r2SCAN run on Ge6Pb2Si3Sn (P31m), Ga at the Pb position, substituted fraction x = 1/6 finished: computed gap between filled and empty levels = 0.000 eV
r2SCAN+D3(BJ) run on WSSe (P-6m2), Br substituting for Se (site 2 of 2), 1 in 16 finished: computed gap between filled and empty levels = 0.000 eV
RPBE run on ClScTe, Si at the Sc position in a sheet, doped with 25% silicon, biaxially strained in-plane by +1% (remark: doubtful: the moment doesn't fit the electron count, so bands are partly filled on this k-mesh) finished: computed gap between filled and empty levels = 0.000 eV
HSE06@PBE run on SiGe3N4O2 (P1), neutral N vacancy (site 1 of 4), 30-atom cell (remark: doubtful) finished: computed gap between filled and empty levels = 1.201 eV, net spin moment of the cell = 1 μB
PBEsol run on Bi2MnSe4 (P-1), neutral Se-site vacancy (site 3 of 4), 28-atom supercell (remark: not the ground state) finished: computed gap between filled and empty levels = 0.103 eV
PBEsol run on hexagonal Na3Sb (P6_3/mmc), neutral Cu interstitial, 24-atom supercell (remark: doubtful: the moment doesn't fit the electron count, so bands are partly filled on this k-mesh) finished: computed gap between filled and empty levels = 0.000 eV
WC run on Ge4Si3Sn3 (Cm), neutral Ge-site vacancy (next to 3 Ge and 1 Si), 30-atom supercell finished: computed gap between filled and empty levels = 0.000 eV
r2SCAN run on Ge2Si3 (Cm), neutral Si-site vacancy (site 3 of 6), 30-atom supercell finished: computed gap between filled and empty levels = 0.000 eV
PBE+D3(BJ) run on As3GaIn5P3 (P3m1), Ge at the In position (site 4 of 5), substituted fraction x = 1/20 finished: computed gap between filled and empty levels = 0.000 eV
SCAN run on CdPbSSe (R3m), neutral S-site vacancy, 28-atom supercell (remark: doubtful) finished: computed gap between filled and empty levels = 0.305 eV
HSE06 run on CGe3Si (R3m), Al at the Si position (site 1 of 2), substituted fraction x = 1/8 finished: computed gap between filled and empty levels = 0.000 eV
AM05 run on O3PdSr2 (Immm) finished: computed gap between filled and empty levels = 0.145 eV
PBEsol0 run on SrMg2N2 (P-3m1), S substituting for N, 1 in 12 finished: computed gap between filled and empty levels = 0.000 eV
PBE+D3(BJ) run on HfS3SeZr (P3m1), neutral S-site vacancy (site 2 of 3), 24-atom supercell (remark: doubtful: the moment doesn't fit the electron count, so bands are partly filled on this k-mesh) finished: computed gap between filled and empty levels = 0.000 eV
rev-vdW-DF2 run on Mo3Te8W (Pmm2), neutral Mo-site vacancy (site 2 of 3), 24-atom supercell finished: computed gap between filled and empty levels = 0.000 eV
PBE run on H2LiN (C2), neutral H-site vacancy (site 1 of 2), 32-atom supercell (remark: doubtful) finished: computed gap between filled and empty levels = 0.665 eV
HSE03 run on Ga3InTe4 (P3m1), Cl at the Te position (site 4 of 4), +2% equibiaxial strain parallel to (0001), Cl doping level 25% (remark: doubtful: the step to a band edge, which was taken from another method's bands, may not hold here) finished: computed gap between filled and empty levels = 0.000 eV
PBE run on YScGaN3 (P3m1), neutral N interstitial, under -3% of biaxial strain in the (0001) plane, 24-atom cell finished: computed gap between filled and empty levels = 0.000 eV
r2SCAN run on As5Ga7PSb (Cm), neutral Sb interstitial, 42-atom supercell finished: computed gap between filled and empty levels = 0.000 eV
PBE run on AlGaGe2Li2 (R3m), neutral Ga interstitial, 24-atom supercell finished: computed gap between filled and empty levels = 0.000 eV
r2SCAN+rVV10 run on N3Sc2Y (P4/mmm), Se at the N position (next to 6 Sc), with 16.7% selenium finished: computed gap between filled and empty levels = 0.000 eV
r2SCAN run on Ge3Si7 (P1), neutral Ge-site vacancy (site 3 of 3), 30-atom supercell finished: computed gap between filled and empty levels = 0.000 eV
PBEsol run on Cu2ZnSnSe4 (I-42m), Ga substituting for Sn, 1 in 4 finished: computed gap between filled and empty levels = 0.000 eV
HSE06 run on Hg2MgSTe2 (P3m1) finished: computed gap between filled and empty levels = 0.070 eV